1. tetragonal NiPd$_{2}$CoFe$_{4}$ [P4mm, #99]: PBEsol compression modulus 204 GPa